Calculated properties

compound  symmetry  system  theory  remark  result  lab value
ordered Ga₀.₄Al₀.₆P  Cm  Zn_Al center (site 1 of 3), with 16.7% zinc  rSCAN  doubtful: the cells may differ in a second way, such as a distortion that only some of them made, so their differences needn't come from the stated change  calculated widest band gap in the vicinity of the Fermi level 1.830 eV  -
InAlSbAs  P3m1  Ge_In center (next to 3 As and 1 Sb), substituted fraction x = 1/9  DFT (r2SCAN)  doubtful  energy of substitution 1.34 eV  -
iron monoboride  Cmcm  (001) surface plane, film thickness 5.9 Å  DFT-PBE  -  electron work function 4.76 eV  FeB (Pnma): work function = 3.6 eV
SrCaZnWO6  Pc  -  RPBE  doubtful: it includes the strain energy of another functional's geometry  enthalpy of mixing ΔH_mix from the P21/c end members Sr₂ZnWO₆ and Ca₂ZnWO₆ 8.415 meV/atom  -
Cd3Hg2S3Se2  R3m  (11-20) surface, 8.6 Å film  DFT (r2SCAN)  -  electron affinity 4.46 eV  -
Ti7Nb3Si6  P-62m  Hf substituting for Ti (15-fold site), 1 in 14  LAK  -  DOS near EF (about ±0.4 eV) 0.717 states/eV per atom  -
SnSiGe₂O₈  Imm2  -  DFT-PBEsol  -  static dielectric constant 15.3  -
SnSi₅C₆  P3m1  neutral V_C center (site 6 of 6), 36 atoms/cell  DFT-PBE  -  average outward relaxation of the first-neighbor shell around the defect -0.025 Å; maximum host-atom displacement 0.179 Å  -